Crystal; System; Functional; Remark; Closest Si(ads)–Ti(surf) contact [Å]; Shortest Si_ads–Si_surf distance [Å]; Maximum I-Si bond length within the adsorbate [Å]; r(Si–H) within the adsorbate [Å]
SiHI₂ on Si-terminated C54 TiSi₂(111) with preadsorbed CH₃CH(CH₃)O (4.4 nm⁻²); lateral cell area: 1.36 nm²; rev-vdW-DF2; "the surface itself rearranges; the layer rearranges into a higher form than its reference, and a lower one may exist; the layer has a lower arrangement that the search missed; the search may have missed a lower arrangement of the layer"; 2.58; 2.62; 2.60; 1.50